Computed values

When a Sn-on-Ga substitution in tetragonal GaMg8 (I4/mmm) (site fraction 1/8) is calculated with DFT-HSE06, the substitution energy is -0.26 eV. When a Se-on-O substitution (site 2 of 3) in monoclinic RbSO2H (C2/m) (site fraction 1/16) is calculated with DFT-PBEsol, the substitution energy is 3.67 eV. We ran DFT-r2SCAN on a Mg-on-Mn substitution in rhombohedral NiMnF6 (R-3) (site fraction 1/4) and found that its substitution energy is 1.14 eV. When a Ta-on-Ge substitution in chalcopyrite CdGeP2 (site fraction 1/8) is calculated with BEEF-vdW (remark: doubtful: it includes the strain energy of another functional's geometry), the substitution energy is 0.41 eV. When a W-on-Mo substitution in orthorhombic H2MoO3Cl2 (Pmn2_1) (site fraction 1/4) is calculated with DFT (LDA) (remark: doubtful: it includes the strain energy of another functional's geometry), the substitution energy is -0.56 eV. When a N-on-C substitution in a sheet of Nb2CSe2 (site fraction 1/9) is calculated with DFT-HSE06 (remark: doubtful: the cells may differ in a second way, such as a distortion that only some of them made, so their differences needn't come from the stated change), the substitution energy is -0.82 eV. When a B-on-C substitution in hexagonal GaMnMoC (P6_3mc) (site fraction 1/8) is calculated with r2SCAN+rVV10 (remark: doubtful: it includes the strain energy of another functional's geometry), the substitution energy is -0.35 eV. We ran r2SCAN+D3(BJ) on Al substituting for Sn in Hf2SnS3Se3 (P3m1) (1 in 4) and found that its substitution energy is -0.56 eV. When a P-on-O substitution (site 2 of 2) in tetragonal Pb3O4 (P4_2/mbc) (site fraction 1/16) is calculated with DFT-HSE06 (remark: doubtful: it includes the strain energy of another functional's geometry), the substitution energy is 4.14 eV. When a Fe-on-Ti substitution (15-fold site) in Mn5Si3-type Ti5Si3 (site fraction 1/20) is calculated with DFT-r2SCAN (remark: doubtful), the substitution energy is 1.69 eV. When In substituting for Ge in GeO2 (Pnma) (1 in 8) is calculated with vdW-DF2 (remark: doubtful: it includes the strain energy of another functional's geometry), the substitution energy is 1.73 eV. We ran N12 on Zr substituting for In (site 2 of 6) in In2NP (P3m1) (1 in 18) (remark: doubtful: it includes the strain energy of another functional's geometry) and found that its substitution energy is -1.60 eV.